According to transition-state theory on RPBE with r2SCAN+rVV10's prefactor, an individual Ni adatom on Ta(110) at +3% (tensile) in-plane biaxial strain (remark: not checked against measurements) has a rate per path of hopping in the easiest direction (25 °C) of 7800 s⁻¹, a rate per path of hopping in the easiest direction (100 °C) of 370000 s⁻¹, a rate per path of hopping in the easiest direction (250 °C) of 3e+07 s⁻¹ and a rate per path of hopping in the easiest direction (400 °C) of 3.4e+08 s⁻¹.

At the transition-state theory on HSE06//r2SCAN+rVV10 with r2SCAN+rVV10's prefactor level, a lone phosphorus adatom on the bare (-111) facet of monoclinic-phase HfO₂ (remark: the same calculation in r2SCAN+rVV10 missed its lab check on barriers) shows a rate per path of hopping in the easiest direction (25 °C) of 4e-13 s⁻¹, a rate per path of hopping in the easiest direction (100 °C) of 4.4e-08 s⁻¹, a rate per path of hopping in the easiest direction (250 °C) of 0.024 s⁻¹ and a rate per path of hopping in the easiest direction (400 °C) of 37 s⁻¹.

According to transition-state theory on RPBE, a single Ir adatom on Al(111) under 1.5% of biaxial tension (remark: not checked against measurements; the adatom is metastable, as it's lower once it enters or rearranges the surface; it's partly embedded in the top layer; the prefactor is assumed, and may be tenfold off) has a rate per path of hopping in the easiest direction (25 °C) of 7.2e+07 s⁻¹, a rate per path of hopping in the easiest direction (100 °C) of 8.9e+08 s⁻¹, a rate per path of hopping in the easiest direction (250 °C) of 1.7e+10 s⁻¹ and a rate per path of hopping in the easiest direction (400 °C) of 9.1e+10 s⁻¹.

According to transition-state theory on PBEsol, a single W adatom on Ru(0001) with Mg in a quarter of its top layer (remark: not checked against measurements; the added element's arrangement is assumed) has a rate per path of hopping in the easiest direction (25 °C) of 3.3e-32 s⁻¹, a rate per path of hopping in the easiest direction (100 °C) of 2.3e-23 s⁻¹, a rate per path of hopping in the easiest direction (250 °C) of 2.8e-13 s⁻¹ and a rate per path of hopping in the easiest direction (400 °C) of 1.1e-07 s⁻¹.